DFT results

At the r²SCAN+U level, perovskite manganese metastannate in Pnma, no. 62 shows a magnitude of the Mn spin magnetic moment with spin-orbit coupling of 4.20 μB.